r2SCAN+rVV10 run on B₂SSe (R3m, No. 160) finished: density = 3.68 g/cm³, energy above competing phases = 31 meV/atom, cohesive energy = 4.92 eV/atom
r2SCAN+rVV10 run on Br₃Cl₆Y (R3̄, No. 148) finished: density = 2.90 g/cm³, energy above competing phases = 87 meV/atom, cohesive energy = 2.74 eV/atom